Crystal; Space group; System; Theory; Remark; Result
marcasite-type FeSe2; Pnnm; electrons; r2SCAN + SOC; The undoped crystal's own electrons and holes change the coefficient by 10 μV/K or more up to 10¹⁸ per cm³ at 600 K and up to 10¹⁹ at 900 K, and the second set's often at heavier doping and lower temperature too. Those values hang on the gap, and on giving electrons and holes the same relaxation time. r2SCAN usually makes a gap too narrow; "Seebeck coefficient S at T = 600 K and doping concentration 1e+18 cm⁻³ -729 μV K⁻¹; Seebeck coefficient S at T = 600 K and doping concentration 1e+19 cm⁻³ -578 μV K⁻¹; Seebeck coefficient S at T = 600 K and doping concentration 1e+20 cm⁻³ -383 μV K⁻¹; Seebeck coefficient S at T = 600 K and doping concentration 1e+21 cm⁻³ -209 μV K⁻¹"
orthorhombic ordered Sn₀.₂₅Ge₀.₇₅O₂; Immm; p-type carriers; HSE06 + SOC; -; "Seebeck coefficient S at T = 600 K and doping concentration 1e+18 cm⁻³ 630 μV K⁻¹; Seebeck coefficient S at T = 600 K and doping concentration 1e+19 cm⁻³ 432 μV K⁻¹; Seebeck coefficient S at T = 600 K and doping concentration 1e+20 cm⁻³ 241 μV K⁻¹; Seebeck coefficient S at T = 600 K and doping concentration 1e+21 cm⁻³ 92 μV K⁻¹"
monoclinic MoAl₃; C2/m; p-type carriers; HSE06 + SOC; -; "Seebeck coefficient S at T = 600 K and doping concentration 1e+18 cm⁻³ -93 μV K⁻¹; Seebeck coefficient S at T = 600 K and doping concentration 1e+19 cm⁻³ -50 μV K⁻¹; Seebeck coefficient S at T = 600 K and doping concentration 1e+20 cm⁻³ 174 μV K⁻¹; Seebeck coefficient S at T = 600 K and doping concentration 1e+21 cm⁻³ 78 μV K⁻¹"
CaSi2O5; P-1; holes; r2SCAN + SOC; -; "Seebeck coefficient S at T = 600 K and doping concentration 1e+18 cm⁻³ 739 μV K⁻¹; Seebeck coefficient S at T = 600 K and doping concentration 1e+19 cm⁻³ 540 μV K⁻¹; Seebeck coefficient S at T = 600 K and doping concentration 1e+20 cm⁻³ 342 μV K⁻¹; Seebeck coefficient S at T = 600 K and doping concentration 1e+21 cm⁻³ 144 μV K⁻¹"
cubic Tl₃ScF₆; Fm-3m; p-type carriers; HSE06 + SOC; -; "Seebeck coefficient S at T = 600 K and doping concentration 1e+18 cm⁻³ 756 μV K⁻¹; Seebeck coefficient S at T = 600 K and doping concentration 1e+19 cm⁻³ 558 μV K⁻¹; Seebeck coefficient S at T = 600 K and doping concentration 1e+20 cm⁻³ 360 μV K⁻¹; Seebeck coefficient S at T = 600 K and doping concentration 1e+21 cm⁻³ 167 μV K⁻¹"
triclinic Sb₂O(SO₄)(TeO₃); P-1; conduction-band electrons; HSE06 + SOC; -; "Seebeck coefficient S at T = 600 K and doping concentration 1e+18 cm⁻³ -712 μV K⁻¹; Seebeck coefficient S at T = 600 K and doping concentration 1e+19 cm⁻³ -514 μV K⁻¹; Seebeck coefficient S at T = 600 K and doping concentration 1e+20 cm⁻³ -316 μV K⁻¹; Seebeck coefficient S at T = 600 K and doping concentration 1e+21 cm⁻³ -121 μV K⁻¹"
MgCdTe2; I-42d; holes; r2SCAN + SOC; -; "Seebeck coefficient S at T = 600 K and doping concentration 1e+18 cm⁻³ 609 μV K⁻¹; Seebeck coefficient S at T = 600 K and doping concentration 1e+19 cm⁻³ 411 μV K⁻¹; Seebeck coefficient S at T = 600 K and doping concentration 1e+20 cm⁻³ 222 μV K⁻¹; Seebeck coefficient S at T = 600 K and doping concentration 1e+21 cm⁻³ 83 μV K⁻¹"
monoclinic ZrSnF₆; P2/c; conduction-band electrons; HSE06 + SOC; -; "Seebeck coefficient S at T = 600 K and doping concentration 1e+18 cm⁻³ -673 μV K⁻¹; Seebeck coefficient S at T = 600 K and doping concentration 1e+19 cm⁻³ -475 μV K⁻¹; Seebeck coefficient S at T = 600 K and doping concentration 1e+20 cm⁻³ -282 μV K⁻¹; Seebeck coefficient S at T = 600 K and doping concentration 1e+21 cm⁻³ -106 μV K⁻¹"
tetragonal ordered Mg₀.₅Hg₀.₅SnP₂; I-4; conduction-band electrons; r2SCAN + SOC; -; "Seebeck coefficient S at T = 600 K and doping concentration 1e+18 cm⁻³ -298 μV K⁻¹; Seebeck coefficient S at T = 600 K and doping concentration 1e+19 cm⁻³ -133 μV K⁻¹; Seebeck coefficient S at T = 600 K and doping concentration 1e+20 cm⁻³ -89 μV K⁻¹"
MgSnAsP; Cc; electrons; HSE06 + SOC; -; "Seebeck coefficient S at T = 600 K and doping concentration 1e+18 cm⁻³ -334 μV K⁻¹; Seebeck coefficient S at T = 600 K and doping concentration 1e+19 cm⁻³ -160 μV K⁻¹; Seebeck coefficient S at T = 600 K and doping concentration 1e+20 cm⁻³ -117 μV K⁻¹"
tetragonal Ga₂AlSb₃; I-4m2; p-type carriers; r2SCAN + SOC; The undoped crystal's own electrons and holes change the coefficient by 10 μV/K or more up to 10¹⁹ per cm³ at 900 K, and the second set's often at heavier doping and lower temperature too. Those values hang on the gap, and on giving electrons and holes the same relaxation time. r2SCAN usually makes a gap too narrow. HSE06 gives these bands a gap of 0.96 eV; "Seebeck coefficient S at T = 600 K and doping concentration 1e+18 cm⁻³ 496 μV K⁻¹; Seebeck coefficient S at T = 600 K and doping concentration 1e+19 cm⁻³ 305 μV K⁻¹; Seebeck coefficient S at T = 600 K and doping concentration 1e+20 cm⁻³ 137 μV K⁻¹; Seebeck coefficient S at T = 600 K and doping concentration 1e+21 cm⁻³ 54 μV K⁻¹"
orthorhombic C₆H₆CuN₅; Pmmn; conduction-band electrons; r2SCAN + SOC; -; "Seebeck coefficient S at T = 600 K and doping concentration 1e+18 cm⁻³ -740 μV K⁻¹; Seebeck coefficient S at T = 600 K and doping concentration 1e+19 cm⁻³ -542 μV K⁻¹; Seebeck coefficient S at T = 600 K and doping concentration 1e+20 cm⁻³ -344 μV K⁻¹; Seebeck coefficient S at T = 600 K and doping concentration 1e+21 cm⁻³ -157 μV K⁻¹"
cubic ordered Ga₀.₇₅Al₀.₂₅N; P-43m; p-type carriers; r2SCAN + SOC; -; "Seebeck coefficient S at T = 600 K and doping concentration 1e+18 cm⁻³ 757 μV K⁻¹; Seebeck coefficient S at T = 600 K and doping concentration 1e+19 cm⁻³ 558 μV K⁻¹; Seebeck coefficient S at T = 600 K and doping concentration 1e+20 cm⁻³ 361 μV K⁻¹; Seebeck coefficient S at T = 600 K and doping concentration 1e+21 cm⁻³ 172 μV K⁻¹"
MgZnSeS; P3m1; holes; HSE06 + SOC; -; "Seebeck coefficient S at T = 600 K and doping concentration 1e+18 cm⁻³ 627 μV K⁻¹; Seebeck coefficient S at T = 600 K and doping concentration 1e+19 cm⁻³ 430 μV K⁻¹; Seebeck coefficient S at T = 600 K and doping concentration 1e+20 cm⁻³ 245 μV K⁻¹; Seebeck coefficient S at T = 600 K and doping concentration 1e+21 cm⁻³ 108 μV K⁻¹"
hexagonal BeF₂; P6₂22; conduction-band electrons; HSE06 + SOC; -; "Seebeck coefficient S at T = 600 K and doping concentration 1e+18 cm⁻³ -531 μV K⁻¹; Seebeck coefficient S at T = 600 K and doping concentration 1e+19 cm⁻³ -335 μV K⁻¹; Seebeck coefficient S at T = 600 K and doping concentration 1e+20 cm⁻³ -152 μV K⁻¹"
Ba2Mg3H10; C2/m; holes; HSE06 + SOC; -; "Seebeck coefficient S at T = 600 K and doping concentration 1e+18 cm⁻³ 725 μV K⁻¹; Seebeck coefficient S at T = 600 K and doping concentration 1e+19 cm⁻³ 527 μV K⁻¹; Seebeck coefficient S at T = 600 K and doping concentration 1e+20 cm⁻³ 329 μV K⁻¹; Seebeck coefficient S at T = 600 K and doping concentration 1e+21 cm⁻³ 135 μV K⁻¹"